DFT results

When the reaction Ru(CH3)Cp(CO)2* + O* → Ru(CH3)Cp(CO)* + CO2* on Ru(0001) is calculated with rev-vdW-DF2 (remark: this method puts whole depositions too far uphill), the reaction energy with each species adsorbed separately is 0.87 eV.